Simulation summary

formula  space group  theory  atomic volume [Å3/atom]
Cs3SeI  Pnma  r²SCAN+rVV10  55.6
Cu2CdI4  I-42m  GGA-PBE  34.6
La2Pd2CuAl5  Ibam  r²SCAN  19.7
MnBr2·2H2O  Immm  r²SCAN+rVV10  13.9